Computed values

monoclinic YSc4AlGaN7 (Cm)
functional: GGA-PBE
remark: doubtful: it includes the strain energy of another functional's geometry
YSc4Al2N7–YSc4Ga2N7 mixing energy (Cm endmembers as reference): -2.063 meV atom⁻¹